Computed values

Formula & Symmetry & Method & Result & lab value \\
\hline
Heusler Rh$_2$NiSn & - & PBEsol & net spin moment 0.25 μ_B/atom & saturation moment per atom = 0.15 μB (L2_1 Heusler, 4.2 K, in 66 kOe field) \\
monoclinic FeCoNiAu$_3$ & #6 & PBEsol & a-axis length 3.527 Å; unit-cell edge length b 4.024 Å; unit cell dimension c 6.186 Å; calculated density 15.09 g/cm^3; mean nearest-neighbour (NN) spacing 2.549 Å; average distance d$_{avg}$ from Ni to the 12 nearest atoms 2.739 Å & - \\